Sm-doped tetragonal (P42/nmc) ZrO2 with Sm on 6.25% of cation sites and compensating vacancies on 1.56% of O sites (zero stress, one Zr30Sm2O63 special quasirandom structure (SQS)) was studied in DFT (PBEsol) (remark: not checked against measurements), where its shortest cell edge in the pseudocubic setting equals 5.092 Å, its intermediate pseudocubic lattice parameter equals 5.103 Å and its long-axis lattice parameter of the pseudocubic cell equals 5.167 Å.